{"compound": "amorphous phase of InGaZnO4 (270 K/ps quench)", "system": "In atom (bonded to 6 O; 3.88 Å from the defect) at an O vacancy (charge +2; the missing O was bonded to 1 In, 1 Ga and 1 Zn; nearest metals In at 2.6 Å, Zn at 2.7 Å, Zn at 2.8 Å, Ga at 2.9 Å and In at 3.1 Å)", "method": "r2SCAN", "remark": "such values missed their lab check, which had only other elements; a learned potential made the glass; includes a lasting rearrangement of the glass", "indium-115 quadrupolar coupling C_Q [MHz]": 245, "quadrupolar asymmetry parameter ηQ": 0.39}